Computed values

r2SCAN gives Ga2S2Se quintuple layer of α-In2Se3 type (S-Ga-Se-Ga-S from the top) (in a form that is polar, but stacked as AbBaC, on its own relaxed lattice) (remark: not checked against measurements) an E − E_polar of -0.13 meV per 5-atom cell.

HSE06 on r2SCAN+rVV10 geometries predicts that In2SSe2 quintuple layer of α-In2Se3 type (Se-In-S-In-Se from the top) (centred-middle-anion AbCaB structure with octahedral metals, clamped to the polar lattice) (remark: not checked against measurements) has an E − E_polar of 289.21 meV per 5-atom cell.

r2SCAN gives an α-In2Se3-type monolayer of Al2S2Se (S-Al-S-Al-Se from the bottom) (ref. polar phase with the 4-coordinated metal on the bottom, reversed-polarization state, fully relaxed lattice) (remark: not checked against measurements) an E − E_polar of 57.25 meV per 5-atom cell.

PBEsol gives an α-In2Se3-type monolayer of AlGaSe2Te (Se-Al-Te-Ga-Se from the bottom) (the polar form is the one with its fourfold metal below, in a form that is polar, but stacked as AbBaC, on its own relaxed lattice) (remark: not checked against measurements; rough, as the gap is nearly or fully closed; the gap closes away from the polar form, so it's sensitive to the k-mesh; the polar form is unstable) an E − E_polar of -29.19 meV per 5-atom cell.

r2SCAN gives Ga2Se2Te quintuple layer of α-In2Se3 type (Se-Ga-Te-Ga-Se from the top) (in a form with both metals fourfold, on its own relaxed lattice) (remark: not checked against measurements; rough, as the gap is nearly or fully closed; the gap closes away from the polar form, so it's sensitive to the k-mesh; the polar form is unstable) an E − E_polar of -106.35 meV per 5-atom cell.